DFT-HSE06 run on 4H-SiC, B–Al defect pair (B(Si)–Al(Si)), 4H polytype, charge -1, spin 1/2, on the hexagonal site of Si and the quasi-cubic site of Si, about Cs symmetry, nucleus: Si with 4 C at 1.86 to 1.89 Å, 1.86 Å from the atom with the most spin (remark: the isotropic part lacks core polarization) finished: ²⁹Si A-tensor principal component of least magnitude = 26.0 MHz, intermediate-magnitude principal value of the ²⁹Si hyperfine tensor = 26.3 MHz, ²⁹Si A-tensor eigenvalue of greatest magnitude = 28.2 MHz